DFT results

Crystal	Symmetry	Case	Theory	Remark	Result
GaP	R-3m	-1.6% biaxial strain in the (10-10) plane	GFN1-xTB (tight binding)	-	energy relative to the unstrained cell 4.939 meV/atom; mean in-plane stress, positive in tension -2.149 GPa
RuCo3NiSi10 (ruthenium cobalt nickel silicide)	Imm2, orthorhombic	+2% (001) biaxial strain	SevenNet-l3i5 (machine-learned potential)	doubtful: it relaxed to a cell whose proportions differ from the given one's by over 8%	energy relative to the unstrained cell 2.642 meV/atom; mean in-plane stress, positive in tension 1.378 GPa
TiWO5 (titanium tungsten oxide)	Amm2, orthorhombic	+2.4% equibiaxial strain in (010), other strain components zero	PET-OMAD-S (machine-learned potential)	-	energy relative to the unstrained cell 21.93 meV/atom; mean in-plane stress, positive in tension 10.78 GPa
PbCd5Se6 (lead cadmium selenide)	P3m1, trigonal	+2.4% equibiaxial strain in (0001), other strain components zero	PET-OMAD-S (machine-learned potential)	-	energy relative to the unstrained cell 10.28 meV/atom; mean in-plane stress, positive in tension 2.209 GPa
Mn2Fe2Co10NiPd	I4/mmm	-2% biaxial strain in the (001) plane	DFT-PBEsol	doubtful	energy relative to the unstrained cell 8.962 meV/atom
zinc-blende aluminum arsenide	-	[110]–[001] shear strain: +6.75%	RPBE	-	energy relative to the unstrained cell 17.14 meV/atom; shear stress 3.369 GPa
Sc4InN5 (scandium indium nitride)	C2/m, monoclinic	under uniaxial strain of +0.8% in the [001] direction	DFT-PBEsol	-	energy relative to the unstrained cell 0.784 meV/atom; uniaxial stress, positive in tension 2.945 GPa
Mg2Zn2S2SeTe	P1, triclinic	-3% (001) biaxial strain	PET-OMat-S (machine-learned potential)	-	energy relative to the unstrained cell 11.00 meV/atom; mean in-plane stress, positive in tension -2.293 GPa
MgZnO2 (magnesium zinc oxide)	R-3m, rhombohedral	-2.4% (0001) biaxial strain	PET-OMAD-S (machine-learned potential)	-	energy relative to the unstrained cell 13.50 meV/atom; mean in-plane stress, positive in tension -9.621 GPa
SnSi3C2Ge2	Pm, monoclinic	[001]–[010] shear strain: +3%	PET-OMAD-S (machine-learned potential)	-	energy relative to the unstrained cell 1.609 meV/atom; shear stress 0.766 GPa
InAlAsSb	Pmm2, orthorhombic	+1.5% equibiaxial strain in (100), other strain components zero	DFT-PBE	-	energy relative to the unstrained cell 4.318 meV/atom; mean in-plane stress, positive in tension 1.566 GPa
cuprite-type silver(I) oxide	-	+1.6% (001) biaxial strain	MACE-MPA-0+D3(BJ) (machine-learned potential)	-	energy relative to the unstrained cell 0.140 meV/atom; mean in-plane stress, positive in tension 0.073 GPa
Co-Pd compound CoPd	P3m1, trigonal	+1.5% strain along [1-100], no Poisson relaxation	EAM (force field)	-	energy relative to the unstrained cell 2.505 meV/atom; uniaxial stress, positive in tension 4.003 GPa
monoclinic KO3Cl	P21/m	+2.25% shear strain between [100] and [010]	PET-MAD-S 1.6+D3(BJ) (machine-learned potential)	-	energy relative to the unstrained cell 0.497 meV/atom; shear stress 0.436 GPa
Ge5Si3	P3m1, trigonal	+3.6% strain along [1-100], no Poisson relaxation	Tersoff (force field)	-	energy relative to the unstrained cell 13.66 meV/atom; uniaxial stress, positive in tension 5.507 GPa
SnHfS3 (tin hafnium sulfide)	Pnma, orthorhombic	under uniaxial strain of -1% in the [010] direction	DFT-PBEsol	-	energy relative to the unstrained cell 0.785 meV/atom; uniaxial stress, positive in tension -1.024 GPa